Si₃GeTe₄I₄ in P1, triclinic by BEEF-vdW → volume per atom 41.2 Å^3/atom
Cd₂Zn₃O₅ in Cm, monoclinic, uniaxial [100] strain of +2.4% by HSE → lowest Γ-point phonon frequency excluding acoustic modes (imaginary reported as negative) 66.20 cm⁻¹
TiMoSi3C5 in P3m1, +2% biaxial strain in the (0001) plane by GGA-PBEsol → volume per atom 11.6 Å^3/atom
VW₃CN₃ in P3m1, trigonal by DFT-LDA → electronic density of states near the Fermi level (within about 0.2 eV) 0.404 states/eV per atom
BaRu2GeP in I4mm by HSE → lowest Γ-point phonon frequency excluding acoustic modes (imaginary reported as negative) 92.77 cm⁻¹
MgZnI₂ in P6₃/mmc, hexagonal, lattice fixed to that of MgHgI₂ by GGA-PBEsol → average electronic part of the relative permittivity 4.095, long-wavelength index of refraction (isotropic average) 2.024, birefringence (n_e − n_o) -0.208
Ca₂ScBiO₆ in R3̄, rhombohedral by r²SCAN → electron band mass 0.77 m₀
AgHg₂InSe₂S₂ in Cm, monoclinic by PET-OMat-S (machine-learned potential) → volume per atom 28.0 Å^3/atom
W3Mo in Pm-3n by revTPSS → volume per atom 16.0 Å^3/atom
AuInTe₂ in I4̄2m, tetragonal by GGA-PBEsol → hole conductivity effective mass (directional harmonic mean) 0.374 m₀, arithmetic mean of the Voigt and Reuss shear moduli 7.15 GPa, Hill-averaged Young's modulus 19.01 GPa, stiffness matrix element C11 31.64 GPa, stiffness matrix element C12 28.31 GPa, stiffness matrix element C13 6.93 GPa
KAg₂AsCl₆ in R3̄, rhombohedral by PET-MAD-S 1.6 (machine-learned potential) → volume per atom 28.8 Å^3/atom
Y2ZnAl in Fm-3m by SCAN (remark: doubtful: it includes the strain energy of another functional's geometry) → ΔE_f -0.45 eV atom⁻¹